{"formula": "surface step MoF₆* + Si* → MoF₅* + SiF* on an Mo(110) slab carrying 10.7 preadsorbed Si atoms per nm²", "case": "1.12 nm² cell", "xc": "harmonic transition-state theory on optB88-vdW//rev-vdW-DF2", "remark": "the same calculation in rev-vdW-DF2 missed its lab check on clean surfaces' barriers; the surface itself rearranges; an adsorbed state may be short-lived; only an estimate, as no saddle converged; may be too fast, as any rise to the separated fragments isn't counted; further bonds break past the saddle", "log10 of the forward rate constant in s⁻¹ (200 °C, per site at unit coverages)": 6.8, "log10 of the forward rate constant in s⁻¹ (300 °C, per site at unit coverages)": 7.8, "log10 of the forward rate constant in s⁻¹ (400 °C, per site at unit coverages)": 8.5}
{"formula": "reaction Ru(cymene)(chd)* → Ru(chd)* + cymene* on Ru(0001) precovered with 10.1 H per nm²", "case": "1.59 nm² cell, chd: 1,3-cyclohexadiene, cymene: p-cymene", "xc": "harmonic transition-state theory on rev-vdW-DF2", "remark": "this method missed its lab check on clean surfaces' barriers; the search may have missed a lower arrangement of the layer; the path may rise further; only an estimate, as no saddle converged; may be too fast, as any rise to the separated fragments isn't counted", "log10 of the forward rate constant in s⁻¹ (200 °C)": 3.3, "log10 of the forward rate constant in s⁻¹ (300 °C)": 5.0, "log10 of the forward rate constant in s⁻¹ (400 °C)": 6.2}
{"formula": "elementary step CH₃CH₂C(O)CHCHC* + O* → CH₃CHC(O)CHCHC* + OH* on Rh(211)", "xc": "harmonic transition-state theory on rev-vdW-DF2", "remark": "this method missed its lab check on barriers", "log10 of the forward rate constant in s⁻¹ (200 °C, per site at unit coverages)": 3.7, "log10 of the forward rate constant in s⁻¹ (300 °C, per site at unit coverages)": 5.4, "log10 of the forward rate constant in s⁻¹ (400 °C, per site at unit coverages)": 6.6, "log10 of the backward rate constant in s⁻¹ (300 °C, per site at unit coverages)": 1.8}